According to ωB97M-V//ωB97X-D3(BJ), the gas-phase dissociative electron attachment e⁻ + SnH3(OMe) → SnH2(OMe) + H⁻ (remark: not checked against measurements) has a thermochemical threshold energy at 0 K of 2.37 eV.
According to HSE06 ΔSCF on r2SCAN+rVV10 geometries, a C atom (bonded to H, N and C; one of 2 alike) of intact adsorbed pyridine on amorphous Si3N4 slab terminated by NH2 (4.3 nm⁻²) and NH (4.3 nm⁻²) (adsorbate coverage of 0.86 per nm²) (remark: its lab check passed, but had no case like this; one small patch, and a learned potential made the glass; the surface is metastable, as it has a lower form; less sure, as electrons probably drifted into a level that the hole pulls down) has a core-level C 1s binding energy (from the vacuum level of the adsorbate-free surface, calibrated to one measured line) of 290.30 eV.
At the r2SCAN+rVV10 level, the reaction SiH3Cl(g) → SiH2Cl* + H* (dissociative adsorption) at facing atoms of two dimer rows (bare Si and bare Si) on pristine Si(001)(2×1) (lateral cell size 2.36 nm²) (remark: not checked against measurements) shows an adsorption energy before reaction (negative if bound) of -0.47 eV and a reaction energy (from the separated reactants to the product) of -1.87 eV.
At the r2SCAN meta-GGA level, the H_i-H_i associate in sinoite (Si2N2O) (energetically preferred configuration in each charge state) (remark: the pair may not be bound; not checked against measurements) shows a relaxation volume (charge +2, Fermi level at the valence band top) of -6.3 Å³, a relaxation volume (charge +2, Fermi level at the conduction band bottom) of 15.0 Å³, a slope of the formation energy with tensile biaxial strain in the (001) plane (charge +2, Fermi level at the valence band top) of 98 meV/% and a slope of the formation energy with tensile strain under uniaxial stress along [100] (charge +2, Fermi level at the valence band top) of 36 meV/%.
According to r2SCAN+rVV10, a free-standing (-111) slab of monoclinic (P21/c) ZrO2 with 6 cation layers (bare, doped with 1 Ge for Zr per 44 Å² cell, dopants in the middle layers) (remark: not checked against measurements; the k-mesh can miss a band edge) has an ionisation energy (mean of both faces) of 6.82 eV, an electron affinity (mean of both faces) of 3.08 eV and a calculated band gap (counting any surface states) of 3.74 eV.
According to r2SCAN with semicore states, a Ga atom (bonded to 4 O at 1.83 to 1.87 Å) in a-InGaZnO4 (low density, 4.75 g/cc) (pristine structure from quench run 7) (remark: such values missed their lab check; a learned potential made the glass) has a quadrupole coupling C_Q of ⁷¹Ga of 12.9 MHz.
At the PBEsol on HSE06 geometries level, the V_Si-V_Ge associate in zinc-blende SiGe [F-43m] (an ordered alloy, charge -2, spin 1, about Cs symmetry, nucleus: Ge with 3 Si at 2.41 to 2.42 Å, with the most spin, mean of 2 alike) (remark: not a gapped ground state in this method) shows a net spin on the atom (in its Voronoi cell) of 0.215 electrons.
At the transition-state theory on r2SCAN+rVV10 level, a single Mg atom adsorbed on graphene (remark: this method missed its lab check on barriers; the prefactor is assumed, and may be tenfold off; only a scale, as the barrier is under 3 kT) shows a rate per path of hopping in the easiest direction (25 °C) of 5.7e+12 s⁻¹, a rate per path of hopping in the easiest direction (100 °C) of 7.3e+12 s⁻¹, a rate per path of hopping in the easiest direction (250 °C) of 1e+13 s⁻¹ and a rate per path of hopping in the easiest direction (400 °C) of 1.4e+13 s⁻¹.
At the r2SCAN with a full core hole level, an O atom (of a hydroxyl; neighbours Ga at 1.91 Å (which has 4 O), Zn at 1.92 Å (4 O); H at 0.988 Å; 0.99 Å from the defect) at interstitial H (charge +1; as a hydroxyl; nearest metals Zn at 2.2 Å, Ga at 2.5 Å, Ga at 2.8 Å, Zn at 2.8 Å and In at 3.0 Å) in amorphous In-Ga-Zn oxide (In:Ga:Zn = 3:1:2) (remark: such values missed their lab check; a learned potential made the glass) shows a shift of the onset of the O K-edge absorption (relative to the same atom without the defect) of 0.89 eV and a shift of the centroid of the O K-edge absorption (relative to the same atom without the defect) of 0.74 eV.
At the r2SCAN meta-GGA level, an O atom (neighbours Ga at 1.85 Å (which has 4 O), Zn at 1.99 Å (4 O), Zn at 2.06 Å (4 O), Zn at 2.40 Å (4 O); 2.82 Å from the defect) at an O vacancy (charge 0; the missing O was bonded to 2 Ga and 1 Zn; nearest metals Ga at 1.4 Å, Ga at 1.6 Å, Zn at 1.7 Å, Ga at 3.1 Å and Ga at 3.5 Å) in amorphous phase of In-Ga-Zn-O with 1:1:4 cation stoichiometry (remark: such values missed their lab check; a learned potential made the glass) shows a quadrupole coupling C_Q of ¹⁷O of -3.32 MHz and a field-gradient asymmetry η of 0.87.
At the harmonic transition-state theory on rev-vdW-DF2 level, the reaction Ti(CH3)2Cp2* → Ti(CH2)(CH3)Cp2* + H* on Si-terminated C49-TiSi2(021) (axes a < c < b) (remark: this method missed its lab check on barriers) shows a log10 of the forward rate constant in s⁻¹ (200 °C) of 1.4, a log10 of the forward rate constant in s⁻¹ (300 °C) of 3.4, a log10 of the forward rate constant in s⁻¹ (400 °C) of 4.8, a log10 of the backward rate constant in s⁻¹ (300 °C, per site at unit coverages) of -1.5 and a log10 of the reaction probability per collision from the gas (300 °C) of -4.3.
According to transition-state theory on PBEsol, an isolated Ru adatom on W(110) with 25% Co in the top layer (remark: not checked against measurements; the added element's arrangement is assumed) has a rate per path of hopping in the easiest direction (25 °C) of 3.1e-05 s⁻¹, a rate per path of hopping in the easiest direction (100 °C) of 0.076 s⁻¹, a rate per path of hopping in the easiest direction (250 °C) of 560 s⁻¹ and a rate per path of hopping in the easiest direction (400 °C) of 79000 s⁻¹.
According to ωB97M-V//ωB97X-D3(BJ), the gas-phase dissociative electron attachment e⁻ + BCl2(OMe) → BCl(OMe)⁻ + Cl (remark: not checked against measurements) has a thermochemical threshold energy at 0 K of 4.23 eV.
At the HSE06-D3(BJ) level, the band of the wag of NH2 bonded to Al (one mode per cell) at the reacting site after the step N-H* + HfCl4 → N-HfCl3* + HCl on saturated AlN(10-10) with one Al–NH2 bond per topmost Al and one N–H bond per topmost N (A_cell = 0.9 nm²) (remark: the product may have lower forms; less sure, as it couples to atoms that were held) shows a harmonic wavenumber of 494 cm-1.
According to DD-PBE0 on HSE06 geometries, the V_O-V_O associate in monoclinic HfO2 (charge -1, spin 1/2, on the O site with 4 Hf at a mean 2.20 Å and the O site with 4 Hf at a mean 2.20 Å, about Ci symmetry, nucleus: Hf with 5 O at 2.05 to 2.25 Å, with the most spin, mean of 2 alike) (remark: hardly checked against measurements for such a metal; the orbital term is left out, and may be large; the isotropic part lacks core polarization) has an isotropic ¹⁷⁷Hf hyperfine coupling a of 13.1 MHz and an axial ¹⁷⁷Hf hyperfine coupling b (A∥ = a + 2b) of -6.53 MHz.
At the RPBE//rev-vdW-DF2 level, *CH3CHCH → *CH3CCH + *H on the N/Ti-terminated TiN(100) facet (remark: not checked against measurements) shows a reaction energy (each species adsorbed separately) of 1.54 eV.
According to r2SCAN meta-GGA, the O–vacancy pair moving on the N sublattice in GaN (path: the lowest for long-range travel within one plane, charge +2) (remark: the pair may not be bound; a rival form or path lies close; not checked against measurements) has a migration volume (positive if pressure raises the barrier) of 6.4 Å³, a slope of the migration barrier with tensile biaxial strain in the (001) plane of -94 meV/%, a slope of the migration barrier with tensile strain under uniaxial stress along [100] (minimum over orientations) of -36 meV/% and a slope of the migration barrier with tensile strain under uniaxial stress along [100] (maximum over orientations) of -30 meV/%.
According to HSE06 hybrid DFT, Mn migration by the interstitial mechanism in HfZrO4 [Pc] (an ordered alloy, path: the lowest for long-range travel along one line, charge 0) (remark: a change of spin could lower the barrier; a rival form or path lies close; the supercell may bias an open shell's anisotropy; not checked against measurements) has a slope of the migration barrier with tensile biaxial strain in the (001) plane of -159 meV/% and a slope of the migration barrier with tensile strain under uniaxial stress along [100] of -54 meV/%.
At the transition-state theory on HSE06-D3(BJ)//r2SCAN+rVV10 level, the reaction OH* + BuSH → SBu* + H2O (BuSH = butanethiol) on hydroxylated monoclinic ZrO2 (-111) surface with a bridging OH density of 4.5 nm⁻² (10 Pa gas pressure, 1.33 nm² cell) (remark: not checked against measurements) shows a Arrhenius activation energy of desorption of the gaseous product (250 °C) of 0.97 eV and a log10 of the rate constant of desorption of the gaseous product in s⁻¹ (250 °C) of 7.0.
According to scalar-relativistic r2SCAN, the isolated neutral Ge–Sn diatomic system (minimum-energy electronic state among those found) has a highest occupied orbital energy (0.3 Å apart) of -3.57 eV, a highest occupied orbital energy (0.35 Å apart) of -2.83 eV, a highest occupied orbital energy (0.4 Å apart) of -3.17 eV, a highest occupied orbital energy (0.45 Å apart) of -2.23 eV, a highest occupied orbital energy (0.5 Å apart) of -2.10 eV and a highest occupied orbital energy (0.6 Å apart) of -2.50 eV.
According to ωB97M-V/SMD//B3LYP-D4, the third transition state in the aqueous cleavage of the V-O bond of VO(OH)2-OVO(OH)2 (a cluster model of V2O5) by HF with H3O⁺ (3 further explicit waters, etchant at 1 mol/L, its parts already together, a path on which the metal first binds the new group; at this point: V-O breaks) has an intrinsic atomic orbital charge on the central V of 1.48 e and an intrinsic atomic orbital charge on the leaving O of -0.70 e.
At the HISS level, interstitial O in α-Al2O3 [R-3c] (net spin 2 μB at charge +2 and 1 μB at charge +1) (remark: the same atoms are lower as another defect; the spin is unsure) shows a mass-weighted displacement ΔQ between the charge states (+2/+1) of 2.24 amu^½ Å and a largest displacement of an atom between the charge states (+2/+1) of 0.22 Å.
At the harmonic transition-state theory on RPBE//rev-vdW-DF2 level, the reaction Ir(cyclo[C(CH2)CHCHCHCH])* → Ir* + cyclo[C(CH2)CHCHCHCH]* on Ir(211) shows a log10 of the forward rate constant in s⁻¹ (200 °C) of 0.8, a log10 of the forward rate constant in s⁻¹ (300 °C) of 3.0, a log10 of the forward rate constant in s⁻¹ (400 °C) of 4.5 and a log10 of the backward rate constant in s⁻¹ (300 °C, per site at unit coverages) of 6.8.
At the RPBE//rev-vdW-DF2 level, TaI_ads + H_ads -> Ta_ads + HI_ads on TaSi2(10-12) (Si-terminated) shows an activation barrier from the separately adsorbed reactants of 2.62 eV.
At the r2SCAN+rVV10 level, wurtzite-structure Ga0.75Sc0.25N with 16.7% of its cation sites occupied by Al (fully relaxed, single Ga28Sc12Al8N48 SQS, single domain) (remark: not checked against measurements) shows a piezoelectric constant e33 of 1.67 C/m², a piezoelectric constant e31 of -0.56 C/m², a piezoelectric constant e15 of -0.28 C/m² and a piezoelectric constant e31,f of a clamped film of -1.33 C/m².
According to HSE06 on r2SCAN geometries, amorphous Si3N4 with one added Ru atom (+4 charge state, Fermi level at the middle of the gap, averaged over supercells using the most stable site in each) (remark: not checked against measurements; a learned potential made the glass; charge or spin leaves the guest in some cells; an electronic state is unsure; the guest binds to a flaw of the glass in some cells) has a solution energy (against a free Ru atom) of 2.28 eV.
According to r2SCAN ΔSCF on r2SCAN+rVV10 geometries, an O atom (bonded to O, and to Ru of the surface) of intact adsorbed O2 on Ru(0001), with a quarter layer of O in hcp hollows (2×2) (coverage 0.99 per nm²) (remark: at best metastable, as a reacted form is lower) has a core-level O 1s binding energy (from the Fermi level, calibrated to one measured line) of 530.36 eV.
According to r2SCAN meta-GGA, near-interface regular oxygen atom, a-HfO2 on a-InGaZn4O7 (6.7 Å into the amorphous InGaZn4O7 from interface 1, total charge +1, reaction: O-H → H on another O, sought towards the channel's middle) (remark: one path at one site in one model; the start is hardly a minimum; not checked against measurements) has a forward barrier of 0.01 eV and a reaction energy (final less initial state) of -0.21 eV.
At the ωB97M-V/SMD//B3LYP-D4 with no outer waters and a literature proton hydration energy level, the one-electron reduction of [RuF(OH)2(H2O)3]⁺ to [RuF(OH)2(H2O)3] in aqueous solution (remark: this method missed its lab check; the method's mean absolute error on like measurements is 0.49 V) shows a standard reduction potential vs SHE of 1.00 V.
At the PBE0-D3(BJ)//ωB97X-D3(BJ) level, gaseous Me2C=CH2 (name: isobutene) shows a vertical ionization energy of 9.21 eV and an adiabatic ionization energy of 8.83 eV.
At the RPBE + harmonic transition-state theory on rescaled r2SCAN geometries and vibrations level, O migration by the interstitial mechanism in TiAl3 [I4/mmm] (in the fastest direction, nearly isotropic, under 1 bar of O2, as if the solution stayed dilute and no compound formed) (remark: not checked against measurements; beyond the dilute limit, so only a formal value) shows a log10 of the permeability in atoms/(m s) (100 °C) of 37.3, a log10 of the permeability in atoms/(m s) (400 °C) of 28.7 and a log10 of the permeability in atoms/(m s) (800 °C) of 24.8.
According to r2SCAN+rVV10, an unsupported orthorhombic TiO2(001) film (α-PbO2 type, Pbcn, 4 cation layers) (clean slab, indexed to a 4.5 × 5.5 × 4.9 Å bulk cell) (remark: not checked against measurements) has a mean cation Bader charge in cation layer 1 (counted from the surface, mean of both faces) of 2.29 e and a mean cation Bader charge in cation layer 2 (counted from the surface, mean of both faces) of 2.34 e.